| Compound | Symmetry | Theory | Lowest zone-centre optic mode frequency (negative when imaginary) [cm⁻¹] |
|---|---|---|---|
| V₅Ti | P3̄m1 | PET-OMat-S (machine-learned potential) | 125.1 |
| NiCo₅Ir₄ | P6̄m2 | MACE-MPA-0 (machine-learned potential) | 31.87 |
| Sn₂Ir₂La | I4/mmm | GGA-PBEsol | 74.09 |
| V6N | P-31m | SevenNet-l3i5 (machine-learned potential) | -50.52 |
| Pb₄ZnS₄Se | R3m | PET-OMAD-S (machine-learned potential) | 29.16 |
| ordered Cs₁.₅Rb₀.₅S | P4̄m2 | SevenNet-l3i5 (machine-learned potential) | 20.55 |
| gamma-ZrH | - | r²SCAN | 150.4 |
| Zn3HgSe4 | Pmm2 | SevenNet-l3i5 (machine-learned potential) | 32.65 |